A Zn substitutional on Al (Zn_Al) in Al4Sb3As (P-43m) (alloy with ordered site occupancies) was studied in DFT-HSE06, where its shortest Zn–As separation, defect charge 0 equals 2.46 Å, its Zn displacement from the ideal lattice site, charge state 0 equals 0.12 Å, its shortest Zn–As separation, defect charge -1 equals 2.51 Å and its Zn displacement from the ideal lattice site, charge state -1 equals 0.01 Å.